DFT results

the aqueous cleavage of the Hf-O bond of Hf(OH)F2-OHf(OH)3 (a cluster model of HfO2) by HF, 3 further explicit waters, etchant at 1 mol/L, a path on which the metal first binds the new group; ωB97M-V/SMD//B3LYP-D4 (remark: this method missed its lab check; includes the metal's uptake of water; the metal may hold too few waters; forms with a further bridge, which can be much lower, were left out); Gibbs energy of the reactant complex relative to the separated reactants (25 °C) -102.9 kJ/mol; Gibbs energy of the first transition state relative to the separated reactants (Hf-F forms and H transfer, 25 °C) -85.7 kJ/mol; Gibbs energy of the intermediate relative to the separated reactants (with the bond whole and a new group other than water on the metal, 25 °C) -173.8 kJ/mol; Gibbs energy of the second transition state relative to the separated reactants (Hf-O breaks, 25 °C) -110.6 kJ/mol; Gibbs energy of the product complex relative to the separated reactants (25 °C) -125.5 kJ/mol